Calculated properties

According to r2SCAN, a Zn atom (bonded to 4 O; 3.31 Å from the defect) at an O vacancy (charge +2; the missing O was bonded to 2 Ga and 1 Zn; nearest metals Ga at 1.9 Å, Zn at 1.9 Å, Ga at 2.0 Å, Zn at 3.2 Å and Zn at 3.3 Å) in amorphous InGaZnO4 generated with a cooling rate of 3 K/ps (remark: not checked against measurements; a learned potential made the glass; without the cell's charged background, about 0.2 eV higher per unit of positive charge; with the core hole its sign may differ) has an initial-state zinc 1s core-electron binding energy minus its mean value in the film without defects of -0.11 eV and a ΔE_B(Zn 1s, initial state) with respect to the same site in the defect-free cell of -0.01 eV.